First-principles data

* PtPd2IrSi4 in Pm: DFT-PBEsol ⟨d⟩ from the Ir site to its 6 NNs 2.451 Å